Calculated properties

crystal; space group; case; theory; lowest optical phonon frequency at Γ (imaginary shown as negative) [cm⁻¹]
In2GaAl2P5; R3m; P = 1 GPa; PET-OMat-S (machine-learned potential); 44.04